r2SCAN+rVV10 run on ordered GeS0.25Se0.75 [No. 6], substitutional Al on the Ge site (Al_Ge) (site 4 of 4), x_Al = 25% finished: mean distance from the doped site to its 3 nearest neighbours = 2.414 Å
DFT-PBE run on cadmium aluminate [No. 141], substitutional Cu on the Cd site (Cu_Cd), 1 of 4 replaced finished: calculated widest gap near the Fermi level = 2.068 eV, calculated gap between filled and empty levels = 0.000 eV
DFT-PBEsol run on Pb7S5Te2 [P-1], neutral Pb-on-S antisite (site 3 of 3), 28-atom cell (remark: doubtful) finished: net spin moment of the cell = 0.396 μB, largest spin moment on one atom = 0.063 μB
DFT-r2SCAN run on Zr2CN [R-3m], (11-20) surface, 4.9 Å film finished: mean distance to the nearest neighbour = 2.250 Å, distance between the film's outermost nuclei = 3.297 Å, shortest distance between two atoms = 2.237 Å
DFT-r2SCAN run on zinc-blende SiGe [F-43m], neutral H interstitial, 32-atom cell finished: calculated widest gap near the Fermi level = 0.693 eV, calculated gap between filled and empty levels = 0.000 eV; vs lab value: Si0.5Ge0.5 (alloy, amorphous): optical gap = 1.45 eV (film, hydrogenated a-Si,Ge:H, about 50 at.% Ge, glow discharge, Tauc plot)
PET-OMat-S+D3(BJ) (machine-learned potential) run on YScIn2N4 [No. 47], neutral In vacancy (V_In), 32-atom simulation cell, with respect to the elemental phases finished: defect formation energy = 4.09 eV
AM05 run on ordered Ga0.75Al0.25As [No. 8], (010) facet, thickness t = 8.2 Å finished: electron affinity = 3.79 eV
DFT-PBEsol run on TiTaSiGe [Pmm2], neutral Ti-on-Ta antisite, 32-atom cell finished: mean outward shift of the defect site's first shell of neighbours = -0.017 Å, largest shift of a host atom = 0.078 Å